compound & symmetry & case & theory & remark & binding energy (energy cost of separating the pair) for Ta_Hf³⁻ + Y_Hf⁻ → (Ta_Hf–Y_Hf)⁴⁻ [eV] \\
\hline
polar orthorhombic hafnium oxide & No. 29 & Y at the Hf position neighboring Ta at the Hf position & r²SCAN & some electrons of Ta_Hf–Y_Hf(-4) may be the host's own; some electrons of Ta_Hf(-3) may be the host's own & -0.23 \\